Compound  Symmetry  Case  Functional  Remark  Result
wurtzite ZnO  P63mc  Rh on Zn's site, neutral, 3 unpaired electrons, 1e20 defects/cm³  r2SCAN + T-matrix and Boltzmann transport  this method missed its lab check; leaves out scattering by the defect's spin or reorientation  mean phonon-defect scattering rate from the mass change alone (1.5 THz) 0.42 ns⁻¹; mean phonon-defect scattering rate from the mass change alone (2 THz) 2.0 ns⁻¹; mean phonon-defect scattering rate from the mass change alone (3 THz) 15 ns⁻¹; mean phonon-defect scattering rate from the mass change alone (4 THz) 12 ns⁻¹
wurtzite indium(III) nitride  -  In-site Ta (Ta<sub>In</sub>), q = +2, defect density 1×10²⁰ cm⁻³, without phonon-carrier scattering  r2SCAN + T-matrix and Boltzmann transport  this method missed its lab check on dopants that give free carriers  mean phonon-defect scattering rate from the mass change alone (0.5 THz) 0.0070 ns⁻¹; mean phonon-defect scattering rate from the mass change alone (1 THz) 0.13 ns⁻¹; mean phonon-defect scattering rate from the mass change alone (1.5 THz) 0.86 ns⁻¹; mean phonon-defect scattering rate from the mass change alone (2 THz) 4.8 ns⁻¹; mean phonon-defect scattering rate from the mass change alone (3 THz) 18 ns⁻¹; mean phonon-defect scattering rate from the mass change alone (4 THz) 13 ns⁻¹
β-Ga2O3  C2/m  Mo on Ga's site, tetrahedral Ga site, charge +1, 2 unpaired electrons, no free-carrier scattering, 1e20 defects/cm³  r2SCAN + T-matrix and Boltzmann transport  this method missed its lab check on dopants that give free carriers; leaves out scattering by the defect's spin or reorientation  mean phonon-defect scattering rate from the mass change alone (1.5 THz) 0.066 ns⁻¹; mean phonon-defect scattering rate from the mass change alone (2 THz) 0.29 ns⁻¹; mean phonon-defect scattering rate from the mass change alone (3 THz) 2.6 ns⁻¹; mean phonon-defect scattering rate from the mass change alone (4 THz) 11 ns⁻¹; mean phonon-defect scattering rate from the mass change alone (6 THz) 8.9 ns⁻¹
indium gallium zinc oxide  R3m  Zn-site Mn (Mn<sub>Zn</sub>), ordered model, q = +1, spin moment 4 μ<sub>B</sub>, without phonon-carrier scattering, n<sub>def</sub> = 1×10²⁰ cm⁻³  HSE06 (partly with r2SCAN force constants) + T-matrix and Boltzmann transport  the same calculation in r2SCAN missed its lab check on dopants that give free carriers; leaves out scattering by the defect's spin or reorientation; the real, disordered material conducts heat much less well  mean phonon-defect scattering rate from the mass change alone (0.5 THz) 0.00013 ns⁻¹; mean phonon-defect scattering rate from the mass change alone (1 THz) 0.0022 ns⁻¹; mean phonon-defect scattering rate from the mass change alone (1.5 THz) 0.013 ns⁻¹; mean phonon-defect scattering rate from the mass change alone (2 THz) 0.047 ns⁻¹; mean phonon-defect scattering rate from the mass change alone (3 THz) 0.55 ns⁻¹; mean phonon-defect scattering rate from the mass change alone (4 THz) 2.6 ns⁻¹
β-silicon nitride  -  Si-site Ir (Ir<sub>Si</sub>), q = +1, defect density 1×10²⁰ cm⁻³, without phonon-carrier scattering  PBEsol (partly with r2SCAN force constants) + T-matrix and Boltzmann transport  the same calculation in r2SCAN missed its lab check on dopants that give free carriers; this method makes the pure crystal's conductivity far too high  mean phonon-defect scattering rate from the mass change alone (2 THz) 9.8 ns⁻¹; mean phonon-defect scattering rate from the mass change alone (3 THz) 130 ns⁻¹; mean phonon-defect scattering rate from the mass change alone (4 THz) 450 ns⁻¹; mean phonon-defect scattering rate from the mass change alone (6 THz) 130 ns⁻¹; mean phonon-defect scattering rate from the mass change alone (8 THz) 79 ns⁻¹; mean phonon-defect scattering rate from the mass change alone (12 THz) 66 ns⁻¹
monoclinic hafnia  P2<sub>1</sub>/c  Hf-site Fe (Fe<sub>Hf</sub>), q = -2, S = 4/2, without phonon–carrier scattering, n<sub>def</sub> = 1×10²⁰ cm⁻³  r2SCAN + T-matrix and Boltzmann transport  this method missed its lab check on dopants that give free carriers; leaves out scattering by the defect's spin or reorientation; the host's anharmonic force constants fit less well than usual  mean phonon-defect scattering rate from the mass change alone (1.5 THz) 0.50 ns⁻¹; mean phonon-defect scattering rate from the mass change alone (2 THz) 1.6 ns⁻¹; mean phonon-defect scattering rate from the mass change alone (3 THz) 9.9 ns⁻¹; mean phonon-defect scattering rate from the mass change alone (4 THz) 34 ns⁻¹; mean phonon-defect scattering rate from the mass change alone (6 THz) 48 ns⁻¹; mean phonon-defect scattering rate from the mass change alone (8 THz) 32 ns⁻¹
wurtzite AlN  P63mc  Ag on Al's site, charge +1, 3 unpaired electrons, no free-carrier scattering, 1e20 defects/cm³  PBEsol (partly with r2SCAN force constants) + T-matrix and Boltzmann transport  the same calculation in r2SCAN missed its lab check on dopants that give free carriers; leaves out scattering by the defect's spin or reorientation; from a small supercell, whose images affect the defect strongly  mean phonon-defect scattering rate from the mass change alone (2 THz) 1.7 ns⁻¹; mean phonon-defect scattering rate from the mass change alone (3 THz) 15 ns⁻¹; mean phonon-defect scattering rate from the mass change alone (4 THz) 130 ns⁻¹; mean phonon-defect scattering rate from the mass change alone (6 THz) 120 ns⁻¹; mean phonon-defect scattering rate from the mass change alone (8 THz) 65 ns⁻¹; mean phonon-defect scattering rate from the mass change alone (12 THz) 63 ns⁻¹
wurtzite gallium(III) nitride  -  Ga-site Pb (Pb<sub>Ga</sub>), q = -1, defect density 1×10²⁰ cm⁻³, without phonon-carrier scattering  r2SCAN + T-matrix and Boltzmann transport  this method missed its lab check on dopants that give free carriers  mean phonon-defect scattering rate from the mass change alone (1 THz) 0.21 ns⁻¹; mean phonon-defect scattering rate from the mass change alone (1.5 THz) 1.3 ns⁻¹; mean phonon-defect scattering rate from the mass change alone (2 THz) 6.5 ns⁻¹; mean phonon-defect scattering rate from the mass change alone (3 THz) 140 ns⁻¹; mean phonon-defect scattering rate from the mass change alone (4 THz) 70 ns⁻¹; mean phonon-defect scattering rate from the mass change alone (6 THz) 34 ns⁻¹
zinc-blende gallium(III) arsenide  F-43m  Ga-site Ti (Ti<sub>Ga</sub>), q = -1, S = 2/2, without phonon–carrier scattering, n<sub>def</sub> = 1×10²⁰ cm⁻³  PBEsol (partly with r2SCAN force constants) + T-matrix and Boltzmann transport  the same calculation in r2SCAN missed its lab check on dopants that give free carriers; leaves out scattering by the defect's spin or reorientation; from a small supercell, whose images affect the defect strongly; the force constants are rough; sensitive to a small gap between the defect's levels  mean phonon-defect scattering rate from the mass change alone (0.5 THz) 0.0013 ns⁻¹; mean phonon-defect scattering rate from the mass change alone (1 THz) 0.026 ns⁻¹; mean phonon-defect scattering rate from the mass change alone (1.5 THz) 0.23 ns⁻¹; mean phonon-defect scattering rate from the mass change alone (2 THz) 1.7 ns⁻¹; mean phonon-defect scattering rate from the mass change alone (3 THz) 6.5 ns⁻¹; mean phonon-defect scattering rate from the mass change alone (4 THz) 0.92 ns⁻¹
cubic gallium antimonide  -  Ga-site Cu (Cu<sub>Ga</sub>), q = -2, defect density 1×10²⁰ cm⁻³, without phonon-carrier scattering  PBEsol (partly with r2SCAN force constants) + T-matrix and Boltzmann transport  the same calculation in r2SCAN missed its lab check on dopants that give free carriers; the host's gap nearly or wholly closes in this functional  mean phonon-defect scattering rate from the mass change alone (0.5 THz) 0.00018 ns⁻¹; mean phonon-defect scattering rate from the mass change alone (1 THz) 0.0050 ns⁻¹; mean phonon-defect scattering rate from the mass change alone (1.5 THz) 0.11 ns⁻¹; mean phonon-defect scattering rate from the mass change alone (2 THz) 0.15 ns⁻¹; mean phonon-defect scattering rate from the mass change alone (3 THz) 0.023 ns⁻¹